LaRuMnSi2 (lanthanum ruthenium manganese silicide) (#22)
functional: MACE-MPA-0 (machine-learned potential)
energy of formation: -0.72 eV per atom

Ti-Co-Cu-In compound Ti4Co2CuIn4 (#10)
functional: r2SCAN meta-GGA
energy of formation: -0.24 eV per atom

ZrTi5C4 (zirconium titanium carbide) (#156)
functional: DFT-LDA
energy of formation: -0.74 eV per atom

Ti-Nb-Al compound Ti3NbAl8 (#8)
functional: revTPSS
remark: doubtful: it includes the strain energy of another functional's geometry
energy of formation: -0.43 eV per atom

TiNiPt2AlGa (#25), Pmm2 order with 50% unlike pairs
functional: MACE-MPA-0 (machine-learned potential)
energy of formation: -0.69 eV per atom

Sn2TiS4Se2 (C2/m)
functional: r²SCAN+D3(BJ)
energy of formation: -0.80 eV per atom

Fe-Pt-Ni compound Fe2Pt5Ni3 (#12)
functional: r2SCAN meta-GGA
remark: doubtful: it includes the strain energy of another functional's geometry
energy of formation: -0.18 eV per atom

Fe-Rh-In compound FeRh2In (#221)
functional: r2SCAN meta-GGA
energy of formation: -0.35 eV per atom

Ti-Ta-Ni-Al compound TiTa2NiAl8 (#69), Fmmm order with 100% unlike pairs
functional: GAM
remark: doubtful: it includes the strain energy of another functional's geometry
energy of formation: -0.28 eV per atom

BaCa2NP (P4/mmm)
functional: RPA@r²SCAN
energy of formation: -0.91 eV per atom

GdAlH6 (gadolinium aluminum hydride) (#166)
functional: DFT (PBEsol)
energy of formation: -0.35 eV per atom

Ca2CuF8 (calcium copper fluoride) (#12)
functional: r2SCAN meta-GGA
energy of formation: -2.88 eV per atom